formula  symmetry  method  result
Na3SbO3  I-43m  r²SCAN  shear modulus 32.8 GPa; Young's modulus 79.4 GPa; Poisson ratio 0.21; density 3.74 g/cm³; hydrostatic bulk modulus 45.7 GPa; universal anisotropy index 0.00
intermetallic Hf2Fe9Al8  R-3m  r²SCAN  field gradient Vzz (Hf) 9.39 ×10²¹ V/m²; field gradient's asymmetry (Hf) 0.00; quadrupole coupling size (Hf) 766 MHz; highest NQR line (Hf) 164 MHz
intermetallic ScRhZnGa  F-43m  r²SCAN  absorption of a small sphere in water (400 to 700 nm) 17 μm²/μm³; absorption of a small sphere in water (700 to 1350 nm) 8.9 μm²/μm³
GeNbTe  P4/nmm  r2SCAN+rVV10  resistivity times mean free path along worst axis 85.3 ×10⁻¹⁶ Ω m²
C14H20O2  P-1  r2SCAN+rVV10  electron density of states mass 5.2 m_e; effective density of conduction states at 300 K 3e+20 per cm³; distance to the next conduction band 0.00 eV; hole mass 2.9 m_e; hole density of states mass 4.5 m_e; effective density of valence states at 300 K 2.4e+20 per cm³
intermetallic Zr2Pt9Ag  P4/mmm  r²SCAN  mean Bader basin volume (Zr) 11.3 Å³; mean Bader basin volume (Pt) 17.4 Å³; mean Bader basin volume (Ag) 13.9 Å³
intermetallic Mg6Pt5Au  Cmmm  r²SCAN  states at the Fermi level 0.22 per eV per atom
KZnNpS3 (potassium zinc neptunium sulfide)  Cmcm  r2SCAN+rVV10  electron density of states mass 0.44 m_e; effective density of conduction states at 300 K 7.2e+18 per cm³; distance to the next conduction band of its spin 0.26 eV; distance to the conduction bottom of the other spin 0.30 eV; hole mass 0.96 m_e; hole density of states mass 2.5 m_e